Computed values

Q: What does r2SCAN+rVV10 give for a surface O atom (bonded to Hf, and to Hf of the adsorbate; level with the adsorbate-free surface's top heavy atom) beside the adsorbed product of the step O-H* + (O)2Hf(NEtMe)2* → (O)3Hf(NEtMe)* + HNEtMe (earlier: Hf(NEtMe)4 binds at O-H and loses NEtMe as HNEtMe, then the grafted group loses NEtMe as HNEtMe to another O-H) on hydroxylated m-HfO₂(1̄11) with terminal and bridging OH coverages of 2.3 and 2.3 nm⁻² (coverage 0.76 per nm²) (remark: the product may have lower forms)?
A: The interatomic distance between bonded O and Hf atoms is 2.04 Å and the d(O–Hf_ads) is 1.89 Å.

Q: What does r2SCAN + T-matrix and Boltzmann transport give for Ga-site C in zincblende gallium monoarsenide (charge +1, no free-carrier scattering, 1e20 defects/cm³) (remark: this method missed its lab check on dopants that give free carriers; the defect's scattering is probably a little low)?
A: The mean inverse phonon lifetime at 0.5 THz from defect-induced force-constant changes alone is 0.0049 ns⁻¹, the mean inverse phonon lifetime at 1 THz from defect-induced force-constant changes alone is 0.12 ns⁻¹, the mean inverse phonon lifetime at 1.5 THz from defect-induced force-constant changes alone is 1.6 ns⁻¹, the mean inverse phonon lifetime at 2 THz from defect-induced force-constant changes alone is 18 ns⁻¹, the mean inverse phonon lifetime at 3 THz from defect-induced force-constant changes alone is 65 ns⁻¹ and the mean inverse phonon lifetime at 4 THz from defect-induced force-constant changes alone is 14 ns⁻¹.

Task: estimate the GGA-PBEsol result for a H interstitial defect in ruthenium monoaluminide in Pm3̄m (remark: not checked against measurements).
Answer: ΔEf relative to the most stable H site (Ru-rich limit set by E_f = 0 for a native defect) 0.00 eV, ΔEf relative to the most stable H site (Al-rich limit set by E_f = 0 for a native defect) 0.00 eV and defect formation energy relative to the lowest-energy H site, with chemical potentials halfway between their extremes 0.00 eV

Task: estimate the r²SCAN result for O-vacancy defect near the interface of an amorphous HfO₂ film on amorphous InGa₃Zn₂O₈ (1.0 Å into the amorphous HfO2 from interface 1, total charge +2, reaction: H in the O vacancy + H on a nearby anion → the vacancy + H2) (remark: one path at one site in one model; the H2 is bound to the site; not checked against measurements).
Answer: reverse activation energy 0.04 eV

Q: What does rev-vdW-DF2 give for AlCl* + H* → Al* + HCl* on the Al-terminated Al₃Ta(110) surface (remark: this method missed its lab check; probably too high; only an estimate, as no saddle converged)?
A: The activation energy Ea (reference: reactants adsorbed separately) is 1.10 eV.

Q: What does RPBE-D3//r2SCAN+rVV10 give for SiH2Br2 adsorbed on hydroxylated α-Al2O3(0001), with 15.3 bridging OH per nm² (coverage 0.73 per nm², intact) (remark: not checked against measurements)?
A: The binding energy to the surface (negative if bound) is -0.65 eV.

Task: estimate the LAK on r2SCAN geometries result for an O atom (bonded to 2 In and 1 Zn at 2.06 to 2.12 Å) in In-Ga-Zn oxide (amorphous, 2:1:1 metal atomic ratio) (defect-free, quenched sample 6) (remark: such values missed their lab check; a learned potential made the glass).
Answer: C_Q(¹⁷O) -2.55 MHz

Q: What does ωB97X-D3(BJ) give for the transition state of the gas-phase reaction MoO2Cl2 + C6H5OH → MoO(OC6H5)(OH)Cl2 (singlet path; second reactant: a molecular model of a phenolic hydroxyl; surface modeled: an oxidised carbon mask, or a resist)?
A: The imaginary frequency magnitude is 1370 1/cm and the Hirshfeld partial charge summed over the first reactant's atoms is 0.00 e.

Q: What does r2SCAN+rVV10 give for Al_6 on O-terminated TiN(111), O filling every site of the next N layer (lowest form found, unreacted with the surface) (remark: this method missed its lab check; a larger cell may hold a lower, longer shape; an idealized termination)?
A: The island binding energy per atom with respect to well-separated adatoms (> 0 if bound) is -0.26 eV, the adatom detachment energy (one atom, final state an isolated adatom) is -0.44 eV, the excess energy per atom relative to the bulk metal is 0.27 eV, the mean adsorption energy per atom relative to free atoms (positive = exothermic) is 3.47 eV, the ΔE of fission into supported clusters of size 4 and 2 is -0.63 eV and the ΔE of fission into supported clusters of size 3 and 3 is -0.04 eV.

Q: What does r2SCAN with HSE06 band edges give for a C interstitial defect in wurtzite gallium mononitride in P6₃mc (in the growth that favours it most, with chemical potentials relative to the elements of 0 eV for C) (remark: a lower state may be missing; not checked against measurements)?
A: The E_form at the VBM (q = +2) is 2.01 eV, the E_form at the VBM (q = +1) is 3.48 eV, the E_form at the VBM (q = 0) is 5.79 eV, the E_form at the VBM (q = -1) is 8.79 eV and the formation energy with the Fermi level at midgap is 5.08 eV.

Q: What does harmonic transition-state theory on rev-vdW-DF2 give for the reaction OH* → H* + O* on Mo/N-terminated β-Mo2N(001) (remark: this method missed its lab check on barriers)?
A: The lg(k_fwd/s⁻¹) at 200 °C is 6.7, the lg(k_fwd/s⁻¹) at 300 °C is 7.9, the lg(k_fwd/s⁻¹) at 400 °C is 8.7 and the common logarithm of the rate constant of the back reaction in s⁻¹ per site, at 300 °C and unit coverages is 3.2.

Q: What does optB88-vdW//rev-vdW-DF2 give for the dissociation step *CCHCC → *CHC + *C2 on the (0001) facet of Co (remark: not checked against measurements)?
A: The reaction energy with each species adsorbed separately is 0.24 eV.

Task: estimate the ωB97M-V//ωB97X-D3(BJ) result for dissociative ionization of gaseous MgH(OH) to MgH⁺ + OH + 2e⁻ by electron impact (remark: not checked against measurements).
Answer: thermochemical threshold at 0 K 11.63 eV

Q: What does LAK with a full core hole on r2SCAN geometries give for the mean spectrum of 8 random O atoms in low-density amorphous InGaZnO₄ (4.75 g/cm³) (defect-free, quenched sample 1, 1 eV broadening, energy scale calibrated to ZnO's measured peak) (remark: such values missed their lab check; a learned potential made the glass)?
A: The photon energy at which the O K-edge absorption cross section first reaches 0.25 Mb is 531.54 eV, the intensity-weighted mean energy of the O K-edge absorption (528–548 eV) is 538.45 eV and the energy position E_max of the only O K-edge XAS maximum is 534.3 eV.

Task: estimate the HSE06 (relaxed in HSE06) result for nitrogen substituting for oxygen in amorphous indium gallium zinc oxide (In:Ga:Zn = 5:1:6) (at an O site originally bonded to Zn at 1.90 Å, Zn at 1.93 Å, In at 2.09 Å) (remark: a learned potential made the glass; not checked against measurements, and a related check on crystals missed; one site in one model).
Answer: O-vacancy filling reaction energy vs. ½N₂ (q_empty = 0, q_filled = -1, EF at CBM, favorable below zero) 0.89 eV and O-vacancy filling reaction energy vs. ½N₂ (q_empty = +2, q_filled = -1, EF at CBM, favorable below zero) 1.11 eV

Task: estimate the r²SCAN result for an O interstitial defect complexed with Zn at a substitutional site in diamond cubic elemental silicon in Fd3̄m (charge 0, C2v symmetry, atom: the defect's O, with 2 Si and 1 Zn as neighbours).
Answer: Einstein frequency along the stiffest axis (all other atoms fixed) 676 1/cm, single-atom vibrational frequency along the axis of intermediate stiffness with all other atoms frozen 390 1/cm and lowest vibrational wavenumber from the single-atom partial Hessian (all other atoms frozen) 223 1/cm